First-principles data

formula  symmetry  method  mean distance from Sb to its 2 nearest neighbours [Å]
Ba2ZnAsSb  P21/m  HSE06  2.726